BaPd2Au (10-10) (space group No. 166), 5.3 Å film
functional: HSE06
E_vac − EF: 3.32 eV

IrB (100) (space group No. 63), 8.1 Å film
functional: PBEsol
E_vac − EF: 5.10 eV

Ta5Rh4Pt (110) (space group No. 123), 4.0 Å film
functional: LDA
E_vac − EF: 4.10 eV

La5PtZn4 (110) (space group No. 123), 7.8 Å film
functional: HSE03
E_vac − EF: 3.03 eV

Ti2Pt3Cu3 (space group R32), (10-10) surface, 8.1 Å film
functional: HSE06
E_vac − EF: 4.39 eV

HfAgGe2 (100) (space group No. 129), 3.8 Å film
functional: HSE06
E_vac − EF: 4.56 eV

WNi4 (space group I4/m), (101) surface, 6.0 Å film
functional: r2SCAN+rVV10
E_vac − EF: 4.91 eV

Y2AuCuSi2 (11-20) (space group No. 187), 8.3 Å film
functional: HSE06
remark: doubtful: this k-mesh is coarse for a metal
E_vac − EF: 3.78 eV

Ta3Pd (100) (space group No. 65), 6.9 Å film
functional: PBEsol
E_vac − EF: 4.18 eV

PbSn5Se6 (010) (space group No. 12), 6.3 Å film
functional: r2SCAN+rVV10
E_vac − EF: 4.33 eV

Sr2PdIn2, slab model of the (001) surface, about 11 Å thick (on the ordered crystal's own axes), with Sn for the outermost In
functional: PBEsol
E_vac − EF: 3.25 eV

TaW2Mo2 (0001) (space group No. 166), 9.1 Å film
functional: vdW-DF-cx
E_vac − EF: 3.77 eV

Mn5Ga6 (001) (space group No. 71), 5.9 Å film
functional: PBEsol
E_vac − EF: 4.58 eV

L12 PdCu3 (space group Pm-3m), (311) surface, 6.6 Å film
functional: PBEsol
E_vac − EF: 4.80 eV

BaCa (space group P4/nmm), (100) surface, 14.0 Å film
functional: LDA
E_vac − EF: 2.66 eV

YbZnSn (10-10) (space group No. 186), 11.9 Å film
functional: HSE06
E_vac − EF: 4.38 eV

WNi2 (110) (space group No. 71), 10.6 Å film
functional: WC
E_vac − EF: 4.93 eV

Zr2Ti3RuN6 (010) (space group No. 12), 9.2 Å film
functional: PBEsol
E_vac − EF: 3.22 eV

PdZrSb2, slab model of the (100) surface, about 8 Å thick (on the ordered crystal's own axes), with Bi for the outermost Sb
functional: r2SCAN
E_vac − EF: 4.21 eV

Hf6CuTe2, slab model of the (10-10) surface, about 13 Å thick (on the ordered crystal's own axes), with Zr for the outermost Hf
functional: HSE06
remark: doubtful: the cells may be in different spin or electronic states, so their differences needn't come from the stated change
E_vac − EF: 3.39 eV

TiCoAl (100) (space group No. 107), 5.6 Å film
functional: r2SCAN
E_vac − EF: 3.65 eV

CoCu5Al (space group I4mm), (100) surface, 6.5 Å film
functional: HSE06
E_vac − EF: 4.16 eV

Fe3As (10-10) (space group No. 194), 4.3 Å film
functional: PBEsol
E_vac − EF: 4.62 eV

Cu7In6 (10-11) (space group No. 166), 4.4 Å film
functional: PBEsol
E_vac − EF: 4.27 eV

In2Sn5 (100) (space group No. 71), 8.4 Å film
functional: HSEsol
E_vac − EF: 4.11 eV

CaPtAl (100) (space group No. 129), 10.5 Å film
functional: MS0
E_vac − EF: 3.52 eV

ScNiCu (100) (space group No. 63), 7.9 Å film
functional: HSE06
E_vac − EF: 3.89 eV

RhIn2 (110) (space group No. 225), 11.1 Å film
functional: r2SCAN+SOC
E_vac − EF: 4.29 eV

NbAu2 (11-20) (space group No. 191), 6.9 Å film
functional: r2SCAN
E_vac − EF: 5.06 eV

SrNiIn4 (space group Cmcm), (110) surface, 8.6 Å film
functional: r2SCAN
E_vac − EF: 3.40 eV

In4GeS3 (100) (space group No. 139), 8.4 Å film
functional: BEEF-vdW
E_vac − EF: 4.37 eV

Mg2Y3Sc (101) (space group No. 123), 7.0 Å film
functional: v2-sregTM
remark: doubtful: the cells may differ in a second way, such as a distortion that only some of them made, so their differences needn't come from the stated change
E_vac − EF: 3.30 eV